Calculated properties

## (OH + H)/Si$_{0.5}$Ge$_{0.5}$(100) (Si–OH and Ge–H on each dimer, alternate sides of the row), surface Ge atom (bonded to Si and 3 Ge; 2.7 Å below the surface's top heavy atom; one of 3 alike)
HSE06 ΔSCF on r2SCAN+rVV10 geometries results
remark: one random arrangement of the alloy; a 3p hole stands in for the 3d one
core-level Ge 3d5/2 binding energy (from the vacuum level, calibrated to one measured line): 33.38 eV
core-level Ge 3d5/2 binding-energy shift (relative to the substrate's own line): -0.04 eV

## bare Ge(100), with buckled dimers (p(2×2)), surface Ge atom (bonded to 4 Ge, and to Hf of the adsorbate; 1.7 Å below the adsorbate-free surface's top heavy atom) beside the adsorbed product of the step Hf(NMe2)4 → Hf(NMe2)3* + NMe2*, coverage 0.78 per nm²
HSE06 ΔSCF on r2SCAN+rVV10 geometries results
remark: its lab check passed, but had no case like this; a 3p hole stands in for the 3d one; the product may have lower forms
core-level Ge 3d5/2 binding energy (from the vacuum level of the adsorbate-free surface, calibrated to one measured line): 33.77 eV
core-level Ge 3d5/2 binding-energy shift (relative to the substrate's own line): -0.05 eV

## (101) face of alpha-cristobalite SiO$_2$ carrying 4.9 hydroxyls per square nanometre as single silanols, Ge atom (bonded to 4 F, and to O of the surface) of intact adsorbed GeF4, coverage 0.61 per nm²
PBEsol ΔSCF on r2SCAN+rVV10 geometries results
remark: its lab check passed, but had no case like this; a 3p hole stands in for the 3d one; at best metastable, as a reacted form is lower
core-level Ge 3d5/2 binding energy (from the vacuum level of the adsorbate-free surface, calibrated to one measured line): 39.07 eV